DFT results

With r²SCAN+rVV10, we obtain for Ba7Cu2Bi in P4bm (remark: the magnetic order is undecided) a maximum local magnetic moment of 0.14 μ_B, a magnetization of 0.03 T and a magnitude of the spin polarization at the Fermi level of 8 %.
With HSE06, we obtain for CdNi2O4 in I41/amd (remark: the magnetic order is undecided) a maximum local magnetic moment of 0.90 μ_B, a magnetization of 0.00 T and an E(lowest non-FM order) − E(FM) of -0.8 meV per magnetic atom.
Calculations on Ti7Pd11In2 in P4/mmm with r²SCAN yield a maximum local magnetic moment of 1.01 μ_B, a magnetization of 0.00 T, a magnitude of the spin polarization at the Fermi level of 0.00 % and an E(lowest non-FM order) − E(FM) of -68 meV per magnetic atom.
Calculations on MnAs2O6 in P6_3/mcm with r²SCAN yield a maximum local magnetic moment of 4.32 μ_B, a magnetization of 0.00 T and an E(lowest non-FM order) − E(FM) of -5 meV per magnetic atom.
With r²SCAN, we obtain for Sn3Ta7O20 in C2/c a maximum local magnetic moment of 0.21 μ_B, a magnetization of 0.03 T and a magnitude of the spin polarization at the Fermi level of 34 %.
With MS2, we obtain for PrNiB in P4/nmm (remark: 4f moments left out) a maximum local magnetic moment of 0.30 μ_B, a magnetization of 0.00 T, a magnitude of the spin polarization at the Fermi level of 0.00 % and an E(lowest non-FM order) − E(FM) of -20 meV per magnetic atom.
Calculations on Co3NiIr2 in Pm with r²SCAN yield a maximum local magnetic moment of 2.07 μ_B, a magnetization of 1.28 T, a magnitude of the spin polarization at the Fermi level of 25 % and an E(lowest non-FM order) − E(FM) of 100 meV per magnetic atom.
With r²SCAN, we obtain for Co8Ge in I4/mmm a maximum local magnetic moment of 1.89 μ_B, a magnetization of 1.65 T, a magnitude of the spin polarization at the Fermi level of 57 % and an E(lowest non-FM order) − E(FM) of 221 meV per magnetic atom.
Calculations on Ag3Co3MnO8 in P2/m with r²SCAN+U+rVV10 (remark: the magnetic order is undecided) yield a maximum local magnetic moment of 2.62 μ_B, a magnetization of 0.22 T and an E(lowest non-FM order) − E(FM) of 0.0 meV per magnetic atom.
Calculations on CsMn6Ge2 in P4/mmm with r²SCAN (remark: the magnetic order is undecided) yield a maximum local magnetic moment of 3.94 μ_B, a magnetization of 0.00 T and a magnitude of the spin polarization at the Fermi level of 0.00 %.
With r²SCAN+rVV10, we obtain for Ba3VSe5 in P-3c1 (remark: the magnetic order is undecided) a maximum local magnetic moment of 2.12 μ_B, a magnetization of 0.11 T and an E(lowest non-FM order) − E(FM) of 1 meV per magnetic atom.
Calculations on Sr3CuO2(O2)2 in P2_1/c with r²SCAN+U+rVV10 yield a maximum local magnetic moment of 0.57 μ_B, a magnetization of 0.00 T and an E(lowest non-FM order) − E(FM) of -156.3 meV per magnetic atom.
Calculations on Fe9Si13O29(OH)9N in P1 with r²SCAN+U+rVV10 (remark: the magnetic order is undecided) yield a maximum local magnetic moment of 3.46 μ_B, a magnetization of 0.49 T and an E(lowest non-FM order) − E(FM) of 0.0 meV per magnetic atom.
With HSE06, we obtain for PbCu2O3 in Pmmn a maximum local magnetic moment of 0.69 μ_B and a magnetization of 0.00 T.
With r²SCAN, we obtain for LiMn2As in P-4m2 (remark: the magnetic order is undecided) a maximum local magnetic moment of 3.88 μ_B, a magnetization of 0.73 T and a magnitude of the spin polarization at the Fermi level of 13 %.
With r²SCAN, we obtain for CsBaMnCrN4 in Pbcm a maximum local magnetic moment of 0.86 μ_B and a magnetization of 0.00 T.